Computed values

Crystal; Symmetry; Case; Functional; Remark; Result
reaction Ni(CH2CHCH2)(Cp)* + H* → Ni(CH2CHCH2)* + CpH* on Ni/Si-terminated NiSi(111); -; -; optB88-vdW//rev-vdW-DF2; "the same calculation in rev-vdW-DF2 missed its lab check; the path may rise further; the barrier may be far too high, as the path may not begin at the reactant's lowest pose; only an estimate, as no saddle converged"; energy barrier measured from the isolated adsorbed reactants 1.73 eV
calcium nickel silicide CaNi2Si; P63/mmc, #194; -; r²SCAN + Boltzmann transport; this method missed its lab check; "electrical resistivity due to phonon scattering at 295 K, current along a 8.27 micro-ohm cm; c-axis phonon-limited resistivity at 295 K 48.0 micro-ohm cm; phonon-limited electrical resistivity at 295 K, averaged over directions 11.4 micro-ohm cm"
Cu(111) without adsorbates; -; one impact of a neutral 5 eV O atom, incident along the normal, aimed at a point 0.1 Å from the highest Cu atom, on a line that passes 0.10 Å from Cu at the top and 1.36 Å from Cu 2.1 Å below the top, slab at 0 K, at the moment of the greatest force on the projectile; RPBE on r²SCAN geometries; "not checked against measurements; one trajectory, not a mean"; potential energy U, with U = 0 for the slab at rest and the projectile infinitely far away 4.26 eV
freestanding (010)-oriented HfO2 thin film 6 cation layers thick, cut from the ferroelectric orthorhombic Pca2_1 phase; -; polar axis c, with 1 HF taken up on each face per 26 Å² cell; r²SCAN+rVV10; "not checked against measurements; sensitive to the arrangement of H"; "absolute electrostatic potential energy difference between the vacuum regions on either side of the slab 0.00 eV; change in ionization potential relative to the bare film (from the bulk VBM, averaged over both surfaces) 0.44 eV"